| Compound | Space group | Case | Theory | Remark | Result |
|---|---|---|---|---|---|
| Fe1 Ga2 Se4 | #121 | - | GGA-PBEsol | - | volume 23.3 Å³ per atom |
| F6 In1 K1 Na1 Rb1 | #216 | - | GW (G₀W₀@r2SCAN) | - | calculated band gap 9.57 eV |
| Ba2 Mg3 O5 | #71 | - | TASK | - | hole mass (harmonic mean over directions) 1.046 m_e |
| Hf1 Pd1 Pt1 Zn1 | #119 | - | r2SCAN meta-GGA | - | density 14.28 g/cm³; mean distance to the nearest neighbour 2.793 Å; lattice constant a 4.073 Å; lattice constant c 7.643 Å; mean distance from the Zn site to its 12 nearest neighbours 2.822 Å |
| LaIr2B2N | I4/mmm | +0.8% uniaxial strain along [001] | SCAN+rVV10 | - | calculated band gap 0.00 eV |
| In3 Rh2 | #164 | - | HISS | without LO-TO splitting | highest zone-center phonon 200 cm⁻¹ |
| Cd2 Ge1 | #225 | - | PET-MAD-S 1.6 (machine-learned potential) | - | lowest optical phonon at the zone centre (negative if imaginary) 95.72 cm⁻¹ |
| ordered BeZnTe₀.₅Se₁.₅ | #6 | - | r2SCAN+D3(BJ)-ATM | - | electron effective mass 0.21 electron masses |
| aluminium tetraoxycarbide (Al₄CO₄) | #36 | -2% strain applied along the [010] axis | GGA-PBEsol | - | static dielectric constant 6.3 |
| Ca3LaFe4C4 | I4mm | - | HISS | - | volume 16.4 Å³ per atom |
| LaAlSeS | Pm | +0.8% biaxial strain in the (001) plane | HISS | - | volume 23.9 Å³ per atom |
| Cu2 Hf1 Se4 Zn1 | #121 | - | r2SCAN meta-GGA | - | formation energy -0.75 eV per atom |
| Al6 Ga2 Mn1 | #189 | - | r2SCAN meta-GGA | without LO-TO splitting | highest zone-center phonon 336 cm⁻¹ |
| Cd1 Co6 In2 Sc3 | #12 | - | AM05 | - | density of states within about 0.4 eV of the Fermi level 0.916 states/eV per atom |
| Al1 Lu1 Nb2 O8 | #8 | - | WC | doubtful | hole mass (harmonic mean over directions) 4.746 m_e |
| Cu2 Ge2 Zr1 | #139 | - | MACE-MPA-0 (machine-learned potential) | - | shear modulus (Hill average) 44.92 GPa; Young's modulus (Hill average) 121.1 GPa; elastic constant C11 177.4 GPa; elastic constant C12 118.2 GPa; elastic constant C13 104.1 GPa; elastic constant C33 186.8 GPa |